Compound & Space group & System & Functional & Remark & Calculated energy gap [eV] & observed \\
\hline
La3GeSeS & C2 & - & r²SCAN & - & 0.00 & - \\
hexagonal LiSr$_2$CuBi$_2$ & P-6m2 & - & r²SCAN & doubtful: the gap is so narrow that the bands may be crossed or inverted & 0.10 & - \\
BaAu2Ge2 & I4/mmm & - & r²SCAN & - & 0.00 & - \\
orthorhombic LaZn$_3$ & Pmmn & - & HSE12s & - & 0.00 & - \\
Al5P2AsSb2 & R3m & -3% biaxial strain in the (0001) plane & MGGAC & - & 0.63 & - \\
rhombohedral GaAl$_2$BN$_4$ & R3m & - & HSE06 & - & 3.93 & - \\
rhombohedral Ir$_3$SnPb$_2$ & R32 & - & WC & - & 0.00 & - \\
cubic Hf$_3$TaO & Pm-3m & +4.5% axial strain in the [110] direction & HSE06 & - & 0.00 & - \\
rhombohedral CsRbBr$_2$ & R-3m & at 3 gigapascals & HSE06 & - & 5.87 & - \\
tetragonal Ru$_2$Ni & I4/mmm & - & HISS & - & 0.00 & - \\
10H-silicon carbide & P3m1 & -0.5% axial strain in the [0001] direction & HSE06 & - & 2.93 & unstrained SiC (4H, P63mc): band gap 3.23 eV (indirect) \\
rhombohedral MgY$_2$SiO$_6$ & R-3 & - & MGGAC & - & 6.19 & - \\